We ran rev-vdW-DF2 on HfS8Sn2V in #156 ((0001) in-plane biaxial strain of +1%) and found that its net moment is 0.08 μB/atom.

When La3Mg2O8Y in #38 is calculated with DFT-r2SCAN, the volume is 13.1 Å³/atom.

We ran EV93 on Ni7Pt5 in #47 and found that its net moment is 0.59 μB/atom.

When a 2D slab of GaGeSbTe4 is calculated with r2SCAN+rVV10 (remark: doubtful: the gap is so narrow that the bands may be crossed or inverted), the theoretical band gap is 0.02 eV.

We ran DFT-r2SCAN on AgRhSnZr in #216 and found that its theoretical band gap is 0.00 eV.

When AlNb4Ti5 in #123 is calculated with HSE12 (remark: doubtful: it relaxed to a cell whose proportions differ from the given one's by over 8%), the volume is 17.3 Å³/atom.

We ran DFT (LDA) on O12OsY6 in #148 and found that its density of states within about 0.4 eV of the Fermi level is 0.235 states/eV per atom, its spin polarisation near the Fermi level is 78.21 % and its largest spin moment on one atom is 0.852 μB.

When Hf2N2Se in #71 is calculated with vdW-DF3-opt1, the lowest optical phonon at the zone centre (negative if imaginary) is 48.27 cm⁻¹.